Simulation summary

With r²SCAN+rVV10, we obtain for Ba- and O-deficient BaZrO3 perovskite (1 V_Ba and 1 V_O in 8 formula units) (lowest-total-energy arrangement found, relaxed lattice and positions, Amm2) (remark: not checked against measurements) a mean bond length of Ba of 2.910 Å, a shortest bond of Ba of 2.762 Å, an effective coordination number of Ba of 10.9, a largest displacement of Ba from its ideal site of 0.17 Å, a mean bond length of Zr of 2.088 Å and a shortest bond of Zr of 1.953 Å.